When a neutral vacant Cu site (Va(Cu)) (next to 4 Cu and 8 Rh) in Cu₅Rh₄ (I4/mmm) (simulation box of 27 atoms) is calculated with DFT (r2SCAN), the mean outward shift of the defect site's first shell of neighbours is -0.021 Å and the largest shift of a host atom is 0.025 Å.
We ran DFT (r2SCAN) on a neutral Si-on-Sn antisite (Si(Sn)) (next to 1 C) in Sn₂Si₄C₃Ge₃ (P1) (simulation box of 24 atoms) (remark: doubtful: the result may have an error that comes from the set-up or the analysis) and found that its mean outward shift of the defect site's first shell of neighbours is -0.241 Å.
We ran DFT (r2SCAN) on a neutral vacant Ge site (Va(Ge)) (next to 2 Ge, 2 Pd and 4 Pt) in PdPt₇Ge₃Si₅ (Pm) (simulation box of 32 atoms) and found that its mean outward shift of the defect site's first shell of neighbours is -0.025 Å and its largest shift of a host atom is 0.149 Å.
When a neutral Cu-on-Mo antisite (Cu(Mo)) (8-fold site) in CuMo₄Nb₅ (P4/mmm) (simulation box of 40 atoms) is calculated with DFT (r2SCAN), the mean outward shift of the defect site's first shell of neighbours is 0.015 Å and the largest shift of a host atom is 0.060 Å.
When a neutral vacant Se site (Va(Se)) (next to 2 Hf and 1 Ti) in ordered Hf₀.₇₅Ti₀.₂₅Se₁.₅Te₀.₅ (P2/m) (simulation box of 24 atoms) is calculated with r²SCAN+D3(BJ), the mean outward shift of the defect site's first shell of neighbours is 0.310 Å and the largest shift of a host atom is 0.381 Å.
When a neutral vacant Sn site (Va(Sn)) (site 4 of 4) in Sn₄GeSi₉ (Cm) (simulation box of 42 atoms) is calculated with DFT (r2SCAN) (remark: doubtful: a label or description may not fit the structure that was computed), the mean outward shift of the defect site's first shell of neighbours is -0.763 Å and the largest shift of a host atom is 2.402 Å.
We ran DFT (r2SCAN) on a neutral Zr vacancy in Zr2PtGe2 (P4/mbm) (30-atom cell) and found that its mean outward shift of the defect site's first shell of neighbours is -0.027 Å and its largest shift of a host atom is 0.250 Å.
We ran DFT (r2SCAN) on a neutral vacant Cu site (Va(Cu)) in Zn₃Cu₂Hf₃ (P6̄2m) (simulation box of 24 atoms) and found that its mean outward shift of the defect site's first shell of neighbours is -0.050 Å and its largest shift of a host atom is 0.122 Å.